Computed values

orthorhombic Ba2CrWNi2As4 (C222), 1 + 1 superlattice / PBEsol / electronic DOS in a window of about ±0.4 eV centered on the Fermi energy: 0.612 states/eV per atom / degree of spin polarisation around E_F: 13.03 % / highest spin moment of any atom: 2.699 Bohr magnetons
trigonal MgYCuAsP (P3m1), 2 + 2 superlattice / r2SCAN / C44: 46.68 GPa / Poisson's ratio (Hill): 0.244 / v_L (polycrystal): 5.560 km s⁻¹ / transverse sound velocity v_t of the polycrystalline aggregate: 3.235 km s⁻¹ / Debye temperature Θ_D from the average sound velocity: 395.8 K